Computed values

| Compound | System | Theory | Remark | Result |
|---|---|---|---|---|
| surface-hydroxylated bixbyite-structured In2O3(111) bearing 3.4 bridge-bonded OH per nm² | Cl atom (in AlCl2; bonded to Al; accepting an H bond from O) of the adsorbed product of the step O-H* + AlCl3 → O-AlCl2* + HCl, coverage 0.56 per nm² | PBEsol ΔSCF on r2SCAN+rVV10 geometries | its lab check passed, but had no case like this; the product may have lower forms | core-level Cl 2p3/2 binding energy (from the vacuum level of the adsorbate-free surface, calibrated to one measured line) 203.67 eV |
| clean (100)-oriented TiN surface | Cl atom (bonded to Si, and to Ti of the surface; one of 2 alike) of intact adsorbed SiCl2, coverage 0.86 per nm² | RPBE ΔSCF on r2SCAN+rVV10 geometries | its lab check passed, but had no case like this | core-level Cl 2p3/2 binding energy (from the Fermi level, calibrated to one measured line) 199.88 eV |
| hydroxylated monoclinic HfO2(-111), with 2.3 terminal OH and 2.3 bridging OH per nm² | Cl atom (bonded to Si, and to Hf of the surface) of intact adsorbed SiCl2, coverage 0.76 per nm² | r2SCAN ΔSCF on r2SCAN+rVV10 geometries | its lab check passed, but had no case like this; at best metastable, as a reacted form is lower | core-level Cl 2p3/2 binding energy (from the vacuum level of the adsorbate-free surface, calibrated to one measured line) 203.58 eV |
| Ir(111), with a quarter layer of O in fcc hollows (2×2) | Cl atom (bonded to Si, and to Ir of the surface) of intact adsorbed SiMeCl3, coverage 0.98 per nm² | RPBE ΔSCF on r2SCAN+rVV10 geometries | its lab check passed, but had no case like this; at best metastable, as a reacted form is lower | core-level Cl 2p3/2 binding energy (from the Fermi level, calibrated to one measured line) 199.57 eV |